Simulation summary

Cs3Ag2VCl9 (space group P-3m1) by r2SCAN+U+rVV10 → net spin moment 0.0 μB/atom
PaOBrCl (space group R3m) by r2SCAN+rVV10 → magnetic moment at the Pa site 0.65 Bohr magnetons
La2Ga3Sn3 (space group Pmmm) by r²SCAN → CIELAB lightness L* 88, CIE 1976 a* coordinate 0.00, color parameter b* 4, metric chroma C*ab 4
PrMgSi2 (space group I41/amd) by r²SCAN → heat of formation -0.6 eV per atom
K3Sr2PtO6 (space group C2/m) by r²SCAN → calculated E_gap 0.1 eV
C11H15N3O2 (space group C2/c) by r2SCAN+rVV10 → principal component of the electric field gradient at the oxygen site -16.8 ×10²¹ V/m², ηQ(O) 0.15, unsigned quadrupole coupling constant (QCC) of O 10.4 MHz, highest pure quadrupole resonance frequency of oxygen 3.10 MHz
Ca2IrCu3 (space group R-3m) by r²SCAN → heat of formation -0.3 eV per atom
NaAlF4 (space group P21/c) by r²SCAN → 3p orbital population per Al atom (occupied states) 0.5, mean energy of the filled aluminum 3p states measured from the valence band edge -3.46 eV, 2p orbital population per F atom (occupied states) 5.7, mean energy of the filled fluorine 2p states measured from the valence band edge -1.82 eV
PbHg2UO6 (space group R-3) by HSE → calculated E_gap 2.6 eV
WFeGe (space group F-43m) by HSE → calculated smallest direct gap 1.79 eV, calculated band gap with SOC 0.81 eV, calculated lowest direct energy gap with spin–orbit effects 1.61 eV
K2LiGdCl6 (space group Fm-3m) by r2SCAN+rVV10 → mean energy of the filled chlorine 3p states measured from the valence band edge -1.21 eV
RhTe2Br (space group C2/m) by r2SCAN+rVV10 → V/N 27 Å^3/atom